Computed values

formula & space group & case & theory & remark & result \\
\hline
rhombohedral CaLaNS & R3m, rhombohedral & - & r²SCAN & - & static k value 21.9 \\
K2NdP5O15 & Cc & - & r²SCAN & - & static k value 7.4 \\
orthorhombic Ba2Lu2O5 & Ima2, orthorhombic & - & r²SCAN & signs depend on the cell's orientation & d33 (SHG) 3.03 pm/V; d31 (SHG) -1.58 pm/V; d32 (SHG) -1.56 pm/V \\
InAl3Sb4 & P-43m & Sb 3d5/2 core level & HSE06 & - & binding energy below the valence band edge 524.61 eV \\
BiGa3(BO3)4 & R32 & holes & HSE06 + SOC & - & peak relaxation-time-normalized power factor at room temperature 10 ×10¹⁰ W/(m K² s); peak relaxation-time-normalized power factor at 600 K 21 ×10¹⁰ W/(m K² s); peak relaxation-time-normalized power factor at 900 K 28 ×10¹⁰ W/(m K² s) \\
monoclinic NaNiZr2F11 & C2/m, monoclinic & - & HSE06 & - & ε_inf 2.16; optical index n 1.47; Δn 0.013; R (below E_g) 0.036; electronic polarizability 14.1 Å³ per formula unit \\
orthorhombic MnGeO4 & Cmmm, orthorhombic & at 600 K & r²SCAN+U & - & phononic part of the thermal conductivity for heat flow along the crystallographic a axis 17 W/m-K; κ_L along b 15 W/m-K; κ_L,c 29 W/m-K \\
gamma-WO3 & - & at 600 K & r²SCAN & - & Λ_median of heat-carrying phonons 5.4 nm; thermal-conductivity-weighted median phonon group velocity 2.8 km s⁻¹; median lifetime of the phonons responsible for heat conduction 1.7 ps \\
triclinic Cr4OF11 & P1, triclinic & - & r²SCAN+U and HSE06 & signs depend on the cell's orientation & piezoelectric charge coefficient d11 0.0 pC/N; piezoelectric charge coefficient d12 0.2 pC/N; piezoelectric charge coefficient d13 -0.6 pC/N; piezoelectric charge coefficient d14 0.3 pC/N; piezoelectric charge coefficient d15 0.1 pC/N; piezoelectric charge coefficient d16 0.3 pC/N \\
zinc-blende MgSe & F-43m & - & r²SCAN+rVV10 and r²SCAN & - & Fröhlich polaron constant α of conduction electrons 0.697; stabilisation energy of the electron polaron 30 meV; polaronic electron mass 0.24 m_e; Fröhlich polaron coupling constant for holes 1.82; E_b (hole polaron) 80 meV; hole polaron effective mass 2.1 m_e \\
LaPtSn & P-62m & - & PBEsol + SOC & - & ω_p 2.0 eV; Fermi-surface rms of the electron group velocity 0.37 ×10⁶ m/s; N_↑(E_F) + N_↓(E_F) 0.27 per eV per atom; λ_ep 0.17; transport e-ph coupling strength (λ_tr) 0.19; phonon energy at which the cumulative transport electron-phonon coupling reaches half its total 9.8 meV \\
triclinic La4NiCo3O12 & P-1, triclinic & - & r²SCAN+U & - & maximum phonon frequency 658 cm^-1; ω_LO,max at Γ 647 cm^-1; average phonon wavenumber 317 cm^-1; Debye temperature from the mean lattice vibrational frequency 608 K; width of the largest phonon bandgap 0 cm^-1; zero-point energy 58.9 meV atom⁻¹ \\
hexagonal Mn5FeGe3 & P6_3/mcm, hexagonal & - & r²SCAN & has imaginary modes; without LO-TO splitting & top zone-centre optical mode 298 cm^-1 \\
monoclinic MnSbSe2I & C2/m, monoclinic & - & r²SCAN+rVV10 & - & maximum phonon frequency 227 cm^-1; ω_LO,max at Γ 227 cm^-1 \\
ScFe4Al8 & I4/mmm & - & r²SCAN & - & 1D u_rms(Sc) at 0 K 0.047 Å; 1D u_rms(Fe) at 0 K 0.039 Å; 1D u_rms(Al) at 0 K 0.050 Å \\
MgCd3O4 & Cmmm & electrons & HSE06 + SOC & - & peak relaxation-time-normalized power factor at room temperature 1.9 ×10¹⁰ W/(m K² s); peak relaxation-time-normalized power factor at 600 K 5.2 ×10¹⁰ W/(m K² s); peak relaxation-time-normalized power factor at 900 K 9.4 ×10¹⁰ W/(m K² s) \\
α-Sm2S3 & Pnma, orthorhombic & - & r²SCAN & - & average phonon frequency of the Sm atoms 110 cm^-1; average phonon frequency of the S atoms 231 cm^-1 \\
Bi2MgO4 & C2/m & electrons & HSE06 + SOC & - & S at carrier concentration 1e+18 cm⁻³ and T = 600 K -522 μV K⁻¹; S at carrier concentration 1e+19 cm⁻³ and T = 600 K -326 μV K⁻¹; S at carrier concentration 1e+20 cm⁻³ and T = 600 K -146 μV K⁻¹; S at carrier concentration 1e+21 cm⁻³ and T = 600 K -55 μV K⁻¹ \\
monoclinic SnI2 & C2/m, monoclinic & - & r²SCAN+rVV10 & - & heat capacity per unit mass at constant volume and 298 K 0.199 J/g·K \\
tetragonal double perovskite Ba2HoTaO6 & - & electrons & HSE06 & - & S at carrier concentration 1e+18 cm⁻³ and T = 600 K -689 μV K⁻¹; S at carrier concentration 1e+19 cm⁻³ and T = 600 K -491 μV K⁻¹; S at carrier concentration 1e+20 cm⁻³ and T = 600 K -297 μV K⁻¹; S at carrier concentration 1e+21 cm⁻³ and T = 600 K -125 μV K⁻¹ \\
rhombohedral Ba2MgC6O6N6 & R-3, rhombohedral & - & r²SCAN & - & rms displacement of O along c at 298 K 0.117 Å; root-mean-square displacement of oxygen perpendicular to the c axis at 298 K 0.085 Å; rms displacement of N along c at 298 K 0.124 Å; root-mean-square displacement of nitrogen perpendicular to the c axis at 298 K 0.078 Å \\
MgZnSnO4 & Imma & - & r²SCAN & - & Fröhlich polaron constant α of conduction electrons 1.25; stabilisation energy of the electron polaron 90 meV; polaronic electron mass 0.35 m_e; Fröhlich polaron coupling constant for holes 3.86; E_b (hole polaron) 296 meV; mean longitudinal optical phonon energy 71 meV \\
cubic Zn4OS3 & P-43m, cubic & - & r²SCAN & - & V/N 17.4 A^3/atom \\
LiN3 & C2/m & - & r²SCAN & - & Fröhlich polaron constant α of conduction electrons 5.67; Fröhlich polaron coupling constant for holes 6.50; mean longitudinal optical phonon energy 57 meV \\